GGA-PBEsol run on ordered Ba0.5Ca0.5Ta0.5Nb0.5O3 (F-43m, No. 216), +2% [001] uniaxial strain finished: cell volume per atom = 13.3 Å3/atom
PET-OMat-S (machine-learned potential) run on W-Rh-Al compound WRh2Al (P4/mmm, No. 123), biaxial ε∥ = -2%, (100) plane finished: cell volume per atom = 13.8 Å3/atom
r²SCAN run on AlNaSiSe4 (I-4, No. 82) finished: cell volume per atom = 27.3 Å3/atom
r²SCAN run on titanium cobalt arsenide TiCo2As2 (P-3m1, No. 164), +0.5% [1-100] uniaxial strain finished: cell volume per atom = 14.5 Å3/atom